First-principles data

According to r2SCAN+rVV10, the reaction W-O + NH3 → W-NH2 + H-O of one molecule with one W-O bond in amorphous phase of WO₃ (at a single W–O bond (length 1.83 Å) picked for a low-lying product, the W attacked having 6 O bonded and the O leaving having 2 W, angled 112° to the bond, product structure) (remark: a learned potential made the glass; other bonds change too; its cells are open ones, with large voids; the attacked bond doesn't fully break) has a Bader atomic charge Q of the attacked tungsten centre of 3.02 e, a net atomic charge of the leaving O from Bader analysis of -1.25 e, an AIM charge on the nitrogen atom from the reactant molecule of -1.23 e and a Bader charge on the transferred H atom of 0.69 e.